Calculated properties

We ran r2SCAN+rVV10 on a surface Ru atom (bonded to O and 9 Ru, and to O of the adsorbate; 1.1 Å below the adsorbate-free surface's top heavy atom; one of 2 alike) beside intact adsorbed O3 on Ru(0001), with a quarter layer of O in hcp hollows (2×2) (coverage 0.99 per nm²) (remark: at best metastable, as a reacted form is lower) and found that its r(Ru-O) is 2.02 Å, its min. Ru-Ru bond distance is 2.54 Å, its longest Ru-Ru bond distance is 2.87 Å and its r(Ru_surf–O_ads) is 2.09 Å.